Simulation summary

| formula | space group | system | functional | remark | highest phonon wavenumber at q = 0 (without LO–TO splitting) [cm-1] |
|---|---|---|---|---|---|
| Fe3CoMn2 | P4/mmm | at 5 GPa | MEAM (force field) | without LO-TO splitting | 279 |
| VSbO5 | C2/c | - | r2SCAN meta-GGA | without LO-TO splitting | 961 |
| W2IrRh | P4/mmm | - | PET-OMat-S (machine-learned potential) | without LO-TO splitting | 187 |
| lanthanum scandate (LaScO3) | P-6m2 | - | r2SCAN meta-GGA | without LO-TO splitting | 656 |